Computed values

Crystal & Symmetry & Theory & Shear modulus [GPa] & Modulus of elasticity [GPa] \\
\hline
ZnBiSrBaO$_6$ & F$\bar{4}$3m & r2SCAN meta-GGA & 48 & 125 \\
Zr$_2$MgN$_3$ & P$\bar{3}$m1 & r2SCAN+rVV10 & 149 & 362 \\
HgSe$_4$ & P3$_1$21 & r2SCAN+rVV10 & 13 & 33 \\
AgTcSc$_2$ & Fm$\bar{3}$m & r2SCAN meta-GGA & 47 & 125 \\